First-principles data

bare Au(111) surface, ordered monolayer of the carboxylic acid C3H6O2 (R-COOH → RCOO* + ½ H2, R = ethyl), molecular coverage 3.92 nm⁻², 2 per periodic cell / r2SCAN+rVV10 on rev-vdW-DF2 geometries (remark: this kind of calculation missed its lab check; such changes were mostly too negative; without the herringbone reconstruction) / coating-induced work function change -0.76 eV
reactant adduct in the vapor-phase protolysis step Ti(NH₂)₃F + NH₃ → Ti(NH₂)₄ + HF, singlet state / PW6B95-D3(BJ)//ωB97X-D3(BJ) (remark: not checked against measurements) / H(298 K) − ΣH(free reactants, 298 K) -33.7 kJ/mol